First-principles data

According to r²SCAN, half-Heusler SnPtMn has a magnitude of the spin polarisation of the Fermi-level density of states of 26 %.